Formula, Symmetry, System, Functional, Result, measured
Cd1 Ge2 N4 Zn1, "I-4, No. 82", -, DFT-r2SCAN, density 6.43 g/cm³; energy above competing phases 35 meV/atom; cohesive energy 3.84 eV/atom, -
C3 Ge2 V4, "P6_3/mmc, No. 194", -, DFT-r2SCAN, net magnetic moment 0.00 μB per atom, -
Al4 Cr31 Rh5, "P4/mmm, No. 123", -, DFT-r2SCAN, density 7.08 g/cm³; energy above competing phases 10 meV/atom; cohesive energy 3.97 eV/atom; states at Fermi level 0.16 per eV per atom, -
Ba4 Cs1 Ge5, "Cmcm, No. 63", -, r2SCAN+rVV10, density 5.17 g/cm³; energy above competing phases 35 meV/atom; cohesive energy 3.63 eV/atom; states at Fermi level 0.30 per eV per atom, -
kesterite-type copper zinc silicon selenide, -, -, DFT-r2SCAN, volume 21.1 Å³ per atom, -
YScRu2, Fm-3m, (311) surface, DFT-r2SCAN, adsorption energy of whole CH4 in r2SCAN -0.18 eV, -
Al1 Mg1 O6 Si1 Y1, "Ibca, No. 73", -, DFT-HSE06, calculated band gap 6.47 eV, -
K1 Na1 Rh2 Sn5, "I4/mcm, No. 140", face: (0 0 1), "r2SCAN, with faces that a learned potential relaxed and DFT didn't", "formation energy of a 5 nm particle, from slabs that a learned potential relaxed and DFT didn't -0.187 eV per atom", -
ScInS2, P63/mmc, -, DFT-HSE06, calculated band gap 0.92 eV, -
nevskite (bismuth monoselenide), "P-3m1, No. 164", -, r2SCAN+D4, density 7.88 g/cm³; energy above competing phases 5 meV/atom; states at Fermi level 0.06 per eV per atom, density 8.31 g/cm³ (nevskite)
SrCa2N2, C2/m, "ion: Ca, by: vacancy, directions: 1", "r2SCAN (on a learned potential's structures, which DFT didn't relax again where its forces were small, with any size correction from that potential's own relaxations)", migration barrier for Ca by vacancies along the easiest path 0.59 eV, -
Be3 Mg1 Po2 Te2, "P3m1, No. 156", -, r2SCAN+rVV10, density 5.96 g/cm³; energy above competing phases 84 meV/atom; cohesive energy 3.28 eV/atom, -